CCHCO* fragmentation step giving CHC* + CO* on an Mo(110) slab by optB88-vdW//rev-vdW-DF2 (remark: not checked against measurements) => reaction energy relative to isolated adsorbed species, without coadsorbate interactions -0.59 eV
the reaction BH2OH* → BH2* + OH* on Ru(0001) by RPBE//rev-vdW-DF2 (remark: not checked against measurements) => reaction energy relative to isolated adsorbed species, without coadsorbate interactions 0.89 eV
amorphous SiO2 with 4.1 OH per nm², reaction O-H* + InMe3 → O-InMe2* + CH4 (InMe3 = trimethylindium), 1.45 nm² cell by rev-vdW-DF2//r2SCAN+rVV10 (remark: not checked against measurements; one patch of a glass that a learned potential made; the slab has a lower form) => energy change of reaction from isolated reactants to adsorbed products -1.94 eV, net reaction energy with reactants and products at infinite separation -1.82 eV, byproduct desorption energy, E_des 0.12 eV
amorphous Ta2O5 with 4.7 OH per nm², reaction O-H* + Ru(tmm)(CO)3 → O-Ru(CO)3(tmm·H)* (Ru(tmm)(CO)3 = tricarbonyl(trimethylenemethane)ruthenium), 1.27 nm² cell by rev-vdW-DF2//r2SCAN+rVV10 (remark: not checked against measurements; one patch of a glass that a learned potential made; the slab has a lower form) => energy change of reaction from isolated reactants to adsorbed products -0.68 eV
the reaction CH4* → CH3* + H* on Ir(211) by optB88-vdW//rev-vdW-DF2 (remark: not checked against measurements) => reaction energy relative to isolated adsorbed species, without coadsorbate interactions -0.68 eV
SiCl₂(a) → SiCl(a) + Cl(a) on the Rh(211) facet by RPBE//rev-vdW-DF2 (remark: not checked against measurements) => reaction energy relative to isolated adsorbed species, without coadsorbate interactions -1.29 eV
a-Al₂O₃ slab with 7.2 surface OH per nm², reaction [C2H5S2]* + MoO2Cl2 → Cl* + [C2H5S2]MoO2Cl at a full inhibitor layer of 1,2-ethanedithiol (bound by ethanedithiol + OH* → C2H5S2* + H2O; 2.7 per nm²), 1.11 nm² cell by ωB97M-V//r2SCAN+rVV10 (remark: not checked against measurements; one patch of a glass that a learned potential made; the separated products may be too high; the slab has a lower form) => net reaction energy with reactants and products at infinite separation -0.07 eV